1. AlTi2HfN [P4/mmm]: r²SCAN Ti quadrupolar coupling constant CQ (absolute value) 55.1 MHz, highest-frequency Ti NQR line 11.7 MHz, principal EFG component Vzz at the Al site 0.86 ×10²¹ V/m², Al-site field-gradient asymmetry parameter 0.04, Al quadrupolar coupling constant CQ (absolute value) 3.05 MHz, highest-frequency Al NQR line 0.915 MHz